Within binary-encounter-Bethe (BEB) theory on Hartree-Fock orbitals with an ωB97M-V threshold, gaseous GeCl2(py) (name: dichloro(pyridine)germanium) (remark: not checked against measurements) is found to have an electron-impact ionization rate constant (Maxwellian EEDF, Te = 2 eV) of 6.8e-16 m³/s, an electron-impact ionization rate constant (Maxwellian EEDF, Te = 3 eV) of 5.1e-15 m³/s, an electron-impact ionization rate constant (Maxwellian EEDF, Te = 5 eV) of 3.1e-14 m³/s and an electron-impact ionization rate constant (Maxwellian EEDF, Te = 10 eV) of 1.5e-13 m³/s.
Within binary-encounter-Bethe (BEB) theory on Hartree-Fock orbitals with an ωB97M-V threshold, gaseous SnCl(OH)2 (name: chlorodihydroxotin) (remark: not checked against measurements) is found to have an electron-impact ionization rate constant (Maxwellian EEDF, Te = 2 eV) of 1.8e-16 m³/s, an electron-impact ionization rate constant (Maxwellian EEDF, Te = 3 eV) of 1.6e-15 m³/s, an electron-impact ionization rate constant (Maxwellian EEDF, Te = 5 eV) of 1.1e-14 m³/s and an electron-impact ionization rate constant (Maxwellian EEDF, Te = 10 eV) of 6.3e-14 m³/s.
gaseous RuMe3 (name: trimethylruthenium) was studied in binary-encounter-Bethe (BEB) theory on Hartree-Fock orbitals with an ωB97M-V threshold (remark: not checked against measurements; Hartree-Fock's electronic state may differ from DFT's), where its electron-impact ionization rate constant (Maxwellian EEDF, Te = 2 eV) equals 5.8e-16 m³/s, its electron-impact ionization rate constant (Maxwellian EEDF, Te = 3 eV) equals 3.9e-15 m³/s, its electron-impact ionization rate constant (Maxwellian EEDF, Te = 5 eV) equals 2.3e-14 m³/s and its electron-impact ionization rate constant (Maxwellian EEDF, Te = 10 eV) equals 1.1e-13 m³/s.
Within binary-encounter-Bethe (BEB) theory on Hartree-Fock orbitals with an ωB97M-V threshold, gaseous ZnEt2(PMe3) (name: diethyl(trimethylphosphine)zinc) (remark: not checked against measurements) is found to have an electron-impact ionization rate constant (Maxwellian EEDF, Te = 2 eV) of 9.6e-16 m³/s, an electron-impact ionization rate constant (Maxwellian EEDF, Te = 3 eV) of 6.3e-15 m³/s, an electron-impact ionization rate constant (Maxwellian EEDF, Te = 5 eV) of 3.7e-14 m³/s and an electron-impact ionization rate constant (Maxwellian EEDF, Te = 10 eV) of 1.9e-13 m³/s.
Within binary-encounter-Bethe (BEB) theory on Hartree-Fock orbitals with an ωB97M-V threshold, gaseous CBr3 (name: tribromomethyl radical) (remark: not checked against measurements) is found to have an electron-impact ionization rate constant (Maxwellian EEDF, Te = 2 eV) of 4.5e-16 m³/s, an electron-impact ionization rate constant (Maxwellian EEDF, Te = 3 eV) of 3.4e-15 m³/s, an electron-impact ionization rate constant (Maxwellian EEDF, Te = 5 eV) of 2.1e-14 m³/s and an electron-impact ionization rate constant (Maxwellian EEDF, Te = 10 eV) of 1e-13 m³/s.
Within binary-encounter-Bethe (BEB) theory on Hartree-Fock orbitals with an ωB97M-V threshold, gaseous Cu(hfac)(vtms) (name: (hexafluoroacetylacetonato)(vinyltrimethylsilane)copper) (remark: not checked against measurements; its ionization threshold is unsure; Hartree-Fock's electronic state may differ from DFT's) is found to have an electron-impact ionization rate constant (Maxwellian EEDF, Te = 2 eV) of 3.7e-16 m³/s, an electron-impact ionization rate constant (Maxwellian EEDF, Te = 3 eV) of 3.3e-15 m³/s, an electron-impact ionization rate constant (Maxwellian EEDF, Te = 5 eV) of 2.5e-14 m³/s and an electron-impact ionization rate constant (Maxwellian EEDF, Te = 10 eV) of 1.6e-13 m³/s.
gaseous AsH2(NH2) (name: aminoarsine) was studied in binary-encounter-Bethe (BEB) theory on Hartree-Fock orbitals with an ωB97M-V threshold (remark: not checked against measurements), where its electron-impact ionization rate constant (Maxwellian EEDF, Te = 2 eV) equals 2.5e-16 m³/s, its electron-impact ionization rate constant (Maxwellian EEDF, Te = 3 eV) equals 1.9e-15 m³/s, its electron-impact ionization rate constant (Maxwellian EEDF, Te = 5 eV) equals 1.1e-14 m³/s and its electron-impact ionization rate constant (Maxwellian EEDF, Te = 10 eV) equals 5.5e-14 m³/s.
Within binary-encounter-Bethe (BEB) theory on Hartree-Fock orbitals with an ωB97M-V threshold, gaseous IrCl(CO)3 (name: tricarbonylchloroiridium) (remark: not checked against measurements; Hartree-Fock's electronic state may differ from DFT's) is found to have an electron-impact ionization rate constant (Maxwellian EEDF, Te = 2 eV) of 3.8e-16 m³/s, an electron-impact ionization rate constant (Maxwellian EEDF, Te = 3 eV) of 3e-15 m³/s, an electron-impact ionization rate constant (Maxwellian EEDF, Te = 5 eV) of 1.9e-14 m³/s and an electron-impact ionization rate constant (Maxwellian EEDF, Te = 10 eV) of 1e-13 m³/s.